Simulation summary

| crystal | space group | theory | result |
|---|---|---|---|
| Cl₇Mo₂N | P-1 | r2SCAN+U+rVV10 | mean Bader basin volume (Mo) 11.8 Å³; mean Bader basin volume (N) 15.4 Å³; mean Bader basin volume (Cl) 30.6 Å³ |
| Ag₅NbPd₆ | Cmmm | r2SCAN | mean Bader basin volume (Nb) 12.9 Å³; mean Bader basin volume (Pd) 16.7 Å³; mean Bader basin volume (Ag) 15.8 Å³ |